Calculated properties

crystal & space group & theory & shortest distance between two atoms [Å] \\
\hline
MnOF₂ & P2₁/c, no. 14 & r²SCAN & 1.275 \\
FeSbSe & P2₁/c, no. 14 & r²SCAN & 2.319 \\